DFT results

Calculations on LaCu [P63/mmc] with r2SCAN meta-GGA yield a density of states within about 0.2 eV of the Fermi energy of 1.175 states/eV per atom, a VRH shear modulus G of 7.97 GPa, a VRH Young's modulus of 21.23 GPa, an elastic modulus C11 of 62.21 GPa, an elastic modulus C12 of 42.64 GPa and an elastic modulus C13 of 15.17 GPa.